Computed values

compound, space group, case, method, remark, result
Cd2HgSSe2, "P3m1, no. 156", "(11-20) facet, film thickness 6.4 Å", TASK, -, ionization potential (IP) 5.76 eV
orthorhombic EuF3, -, -, HSE, -, net magnetic moment μ 1.50 Bohr magnetons per atom
Mg3S2Se, "Cc, no. 9", "(010) facet, film thickness 6.1 Å", LAK, -, conduction band minimum below the vacuum level 2.91 eV
CdSbI, "P21/m, no. 11", "2D sheet, 1L", LDA, -, conduction band minimum below the vacuum level 4.87 eV
Sr2Ag4SnGe3, "C222, no. 21", "Pb-on-Ag substitution (site 1 of 3), 1 in every 12 substituted", HSE, -, density of states within about 0.4 eV of the Fermi energy 0.313 states/eV per atom
Li3PSO3, "Cm, no. 8", -, HSE, -, CBM effective mass 0.62 m_e
In2Al2BAs5, "R3m, no. 160", "Hf-on-In substitution (site 2 of 2), 1 in every 8 substituted", r²SCAN+rVV10, "doubtful: the moment doesn't fit the electron count, so bands are partly filled on this k-mesh", total spin magnetic moment of the cell 0.718 μB; maximum local spin moment 0.232 μB
WPt12Cu3, "P4/mmm, no. 123", -, GGA-PBEsol, -, a-axis lattice constant 3.879 Å; c-axis length 15.32 Å
Li2PtH6, "Fm-3m, no. 225", "(111) facet, film thickness 11.4 Å", HSE, -, γ_surf 0.14 J/m^2
Ti2Ru, I4/mmm, "(100) surface, 4.6 Å film", HSE, -, density of states within about 0.2 eV of the Fermi energy 0.876 states/eV per atom
Ag2CuAl, "P2/m, no. 10", "neutral vacancy on the Al sublattice, periodic cell with 32 atoms", HSE03, -, density of states within about 0.4 eV of the Fermi energy 0.247 states/eV per atom
Ir4InSe8, "F-43m, no. 216", "(001) facet, film thickness 15.9 Å", r²SCAN, -, γ_surf 0.45 J/m^2
Au3Sb2, "P21/c, no. 14", "Ag-on-Au substitution (6-fold site), 1 in every 18 substituted", rev-vdW-DF2, -, density of states within about 0.4 eV of the Fermi energy 0.373 states/eV per atom
BaFe2H6, "P6/mmm, no. 191", "(10-11) facet, film thickness 12.3 Å", r²SCAN, -, density of states within about 0.2 eV of the Fermi energy 0.133 states/eV per atom; DOS spin polarization near E_F -33.65 %; maximum local spin moment 2.686 μB
TaRh7, "Fm-3m, no. 225", "Ir-on-Rh substitution (next to 12 Rh), 1 in every 28 substituted", OFR2, -, density of states within about 0.4 eV of the Fermi energy 1.022 states/eV per atom
YSc2N3, "P4/nmm, no. 129", "(100) facet, film thickness 9.8 Å", r²SCAN, -, average nearest-neighbor distance ⟨d_NN⟩ 2.175 Å; slab thickness d between the centres of the outermost atoms 8.383 Å; shortest interatomic distance 2.076 Å
Ti3Cu4Ge2, "P-62m, no. 189", "(10-10) facet, film thickness 10.6 Å", HSE, -, calculated energy band gap 0.00 eV
Cd4HgSTe4, R3m, -, PET-OMAD-S (machine-learned potential), -, V/N 32.3 Å3/atom
MgV2ZrO6, R3, -, r²SCAN, -, maximum local spin moment 1.654 μB
YNi6Ge6, "P-31m, no. 162", "neutral vacancy on the Ni sublattice, periodic cell with 39 atoms", BEEF-vdW, -, density of states within about 0.4 eV of the Fermi energy 0.538 states/eV per atom
Ag2MnCr2S6, "C2/m, no. 12", "(010) facet, film thickness 5.1 Å", LDA, -, vacuum work function 5.20 eV
Zr6CoIn2, "P-62m, no. 189", "Hf-on-Zr substitution (13-fold site), 1 in every 18 substituted", r²SCAN+SOC, -, substitutional energy 0.17 eV
Hf4TaN4, "I4/m, no. 87", -, GGA-PBEsol, -, "second-order elastic constant C33 525.5 GPa; second-order elastic constant C44 125.3 GPa; ν (Hill average) 0.253; speed of sound (longitudinal, polycrystalline) 5.746 km/s; shear sound speed (polycrystalline) 3.303 km/s; elastic Debye temperature θ_D 473.1 K"
Sr2SiGeH12, "R-3m, no. 166", -, PET-OMAD-S (machine-learned potential), doubtful: the cell and its end members may not have kept one structure, alloy formation enthalpy from the R-3m parent compounds SrGeH6 and SrSiH6 1.102 meV atom⁻¹